Calculated properties

Within PBEsol+D3(BJ), Ca3CTe in Pm-3m (remark: without LO-TO splitting) is found to have a top optical phonon of 379 cm-1.